Task: estimate the r2SCAN result for the (0001) surface of rhombohedral Bi [R-3m] (15.5 Å film).
Answer: density of states within about 0.2 eV of the Fermi level 0.096 states/eV per atom

Q: What does PBE give for the TiSiC2(11-20) surface [R3m, No. 160] (9.6 Å thick layer)?
A: The electron affinity is 3.46 eV.

Q: What does PBE give for K2NiF4-type Ba2RuO4?
A: The calculated band gap is 0.00 eV.

Q: What does PBE give for the Si2CGe(11-20) surface [R3m, No. 160] (8.8 Å thick layer)?
A: The work function is 4.68 eV.

Task: estimate the r2SCAN result for TaNbW2 [P2/m] (remark: doubtful: it includes the strain energy of another functional's geometry).
Answer: formation energy -0.05 eV per atom

Q: What does HSE06@PBE give for the monoclinic caustic soda(010) surface (6.7 Å thick layer)?
A: The calculated smallest direct gap is 4.409 eV.

Task: estimate the MS2 result for the (10-10) surface of MgSiN2 [R-3m] (6.5 Å film).
Answer: work function 4.74 eV

Task: estimate the r2SCAN result for SnGeSi [P3m1, No. 156].
Answer: density of states within about 0.4 eV of the Fermi level 0.046 states/eV per atom

Q: What does PET-OMat-S (machine-learned potential) give for Ir4Ni3PdGe3Si5 [Pm]?
A: The formation energy is -0.49 eV per atom.

Task: estimate the rSCAN result for the Pt2Si3(0001) surface [P6_3/mmc, No. 194] (6.0 Å thick layer) (remark: doubtful).
Answer: density of states within about 0.2 eV of the Fermi level 0.296 states/eV per atom

Task: estimate the PBEsol result for Mg3CdZn4O8 [P3m1, No. 156].
Answer: density 4.833 g/cm³, mean distance to the nearest neighbour 1.981 Å, lattice constant a 6.610 Å, lattice constant c 5.220 Å, mean distance from Cd to its 4 nearest neighbours 2.169 Å and mean distance from Mg to its 4 nearest neighbours 1.967 Å

Q: What does PBE give for TaMoS2Se2 [P-6m2, No. 187] (-3% biaxial strain in the (0001) plane, indexed on the ordered cell) (remark: doubtful)?
A: The density of states within about 0.4 eV of the Fermi level is 0.437 states/eV per atom.